Computed values

We ran r2SCAN with HSE06 band edges on Pd on Sc's site in ScAl7N8 in Cm (an ordered alloy, in the growth that favours it most, with chemical potentials relative to the elements of -0.13 eV for Pd and -3.33 eV for Sc) (remark: the host itself is unstable; the chemical potentials are unsure; an unsure finite-size correction; not checked against measurements) and found that its formation energy with Fermi level at valence band top (charge +3) is 1.28 eV and its formation energy with Fermi level at valence band top (charge -3) is 15.26 eV. When the Cu<sub>La</sub> defect in hexagonal lanthanum sesquioxide in No. 164 (net spin moment: 2 μB for charge +2, 1 μB for charge +1) is calculated with r2SCAN (remark: it has rearranged away from the named sites; the same atoms are lower as another defect; one charge would lose its carrier to a band; from an extrapolated curve; such values missed their lab check), the relaxation energy (charge +2, from the geometry of charge +1) is 0.45 eV and the Huang Rhys factor (charge +2, from the geometry of charge +1) is 14.